DFT results

Compound  System  Functional  Remark  Core-level Mo 3d5/2 binding energy (from the Fermi level, calibrated to one measured line) [eV]  Core-level Mo 3d5/2 binding-energy shift (relative to the substrate's own line) [eV]
bare Mo(110) surface  surface Mo atom (bonded to H and 10 Mo; level with the adsorbate-free surface's top heavy atom; one of 2 alike) beside the adsorbed product of the step EtSH → SEt* + H* (EtSH dissociates at a bond to H), adsorbate coverage of 0.89 per nm²  RPBE ΔSCF on r2SCAN+rVV10 geometries  its lab check passed, but had no case like this; the product may have lower forms  227.72  -0.17